[DFT (PBEsol)] SnCdLi₂TeSe₃ (Cm, No. 8): formation enthalpy = -0.69 eV atom⁻¹
[MS0] Hf₂SeS₃ (P3̄m1, No. 164) (remark: doubtful: it includes the strain energy of another functional's geometry): formation enthalpy = -1.58 eV atom⁻¹
[DFT (r2SCAN)] Ga5P2As3 (I-4m2): formation enthalpy = -0.48 eV atom⁻¹
[DFT (r2SCAN)] La4Lu2O9 (P3m1): formation enthalpy = -3.67 eV atom⁻¹
[BEEF-vdW] Zr₂Hf₂C (P4/mmm, No. 123): formation enthalpy = -0.28 eV atom⁻¹
[DFT-LDA] W₃NbS₂Se₆ (P3m1, No. 156): formation enthalpy = -0.75 eV atom⁻¹
[DFT (r2SCAN)] TaB₂ (Pmmn, No. 59): formation enthalpy = -0.32 eV atom⁻¹ [lab value: TaB2 (P6/mmm): formation enthalpy = -209.2 kJ/mol, or -0.72274 eV/atom (298 K)]
[SevenNet-l3i5 (machine-learned potential)] Cu2Zn4AlSi (P-6m2): formation enthalpy = 0.01 eV atom⁻¹
[TPSS] Sr4N2HBr (R-3m): formation enthalpy = -1.03 eV atom⁻¹
[RPA@r2SCAN] Cr3N2 (R-3m): formation enthalpy = -0.47 eV atom⁻¹
[r2SCAN-L] NaIBr6 (R-3): formation enthalpy = -0.51 eV atom⁻¹
[DFT (PBEsol)] TiSi₅C₆ (R3, No. 146): formation enthalpy = -0.18 eV atom⁻¹
[vdW-DF2] CdSnSe₂ (P6₃mc, No. 186): formation enthalpy = -0.40 eV atom⁻¹
[PET-OMat-S (machine-learned potential)] Au₂AgCsSe₂ (C2/m, No. 12): formation enthalpy = -0.52 eV atom⁻¹
[optB88-vdW] CuRhMg₄ (I422, No. 97) (remark: doubtful: it includes the strain energy of another functional's geometry): formation enthalpy = -0.32 eV atom⁻¹
[hybrid DFT (HSE06)] TaNi2Cu (P4/mmm) (remark: doubtful: it includes the strain energy of another functional's geometry): formation enthalpy = -0.03 eV atom⁻¹
[vdW-DF3-opt2] Hg₄S₂SeTe (R3m, No. 160): formation enthalpy = -0.12 eV atom⁻¹
[PET-OMAD-S+D3(BJ) (machine-learned potential)] BiCuSrSe₃ (P2₁/m, No. 11): formation enthalpy = -0.86 eV atom⁻¹
[r2SCAN+D4+SOC] ZnBaSi₃ (I4̄m2, No. 119): formation enthalpy = -0.18 eV atom⁻¹
[SevenNet-l3i5 (machine-learned potential)] ZnAu₂Sc₂Al₃ (P4̄m2, No. 115): formation enthalpy = -0.55 eV atom⁻¹
[DFT (r2SCAN)] chalcopyrite AgGaSe2 (I-42d): formation enthalpy = -0.54 eV atom⁻¹ [lab value: formation enthalpy = -239.4 kJ/mol (298 K, EMF)]
[MS-PBEl] CaIr2Ge2 (I4/mmm) (remark: doubtful: it includes the strain energy of another functional's geometry): formation enthalpy = -0.66 eV atom⁻¹
[hybrid DFT (HSE06)] ZnAuNiSr (R3m, No. 160): formation enthalpy = -0.34 eV atom⁻¹
[MS1] NaAu3TiTe4 (P-43m): formation enthalpy = -0.50 eV atom⁻¹
[hybrid DFT (HSE06)] InCu₅Te (P4/mmm, No. 123): formation enthalpy = -0.02 eV atom⁻¹
[DFT (PBEsol)] LaRuIn5 (P4/mmm): formation enthalpy = -0.35 eV atom⁻¹
[WC] Cd₃LuY₂ (P3̄m1, No. 164) (remark: doubtful: it includes the strain energy of another functional's geometry): formation enthalpy = -0.36 eV atom⁻¹
[rVV10] TlAuI₂Br₂ (C2/c, No. 15): formation enthalpy = -0.62 eV atom⁻¹
[DFT (PBEsol)] TiPdGe (P-62m): formation enthalpy = -0.75 eV atom⁻¹
[DFT-LDA] AgBa₂P (R3̄m, No. 166) (remark: doubtful: it includes the strain energy of another functional's geometry): formation enthalpy = -0.56 eV atom⁻¹
[rVV10] 2H-VTe₂: formation enthalpy = -0.23 eV atom⁻¹
[rev-vdW-DF2] SnPb₅Te₆ (C2/m, No. 12): formation enthalpy = -0.41 eV atom⁻¹